formula & symmetry & case & functional & remark & result \\
\hline
wurtzite AlN & #186 & lithium substituting for aluminum paired with carbon substituting for nitrogen (LiAl–CN), charge 0, spin 1/2, about Cs symmetry, nucleus: Al with 3 N at 1.87 to 1.89 Å and 1 C at 2.21 Å, 2.21 Å from the atom with the most spin, mean of 2 alike & r2SCAN on HSE06 geometries & this charge is never the stable one & ²⁷Al quadrupolar coupling constant 12.5 MHz; spin density integrated over the atom's Voronoi cell 0.049 electrons \\
α-Al₂O₃ & - & chromium substituting for aluminum (CrAl), charge +1, spin 1, about C1 symmetry, nucleus: Al with 6 O at 1.85 to 1.96 Å, 3.26 Å from the atom with the most spin, mean of 2 alike & HSE06 hybrid DFT & - & ²⁷Al quadrupolar coupling constant -1.75 MHz; quadrupolar asymmetry parameter η_Q 0.85; spin density integrated over the atom's Voronoi cell 0.003 electrons; s contribution to the site's PAW-sphere spin magnetisation 0.001 electrons; atomic p spin population ρ_p (PAW sphere) 0.001 electrons; d-orbital spin population in the atom's PAW sphere 0.001 electrons \\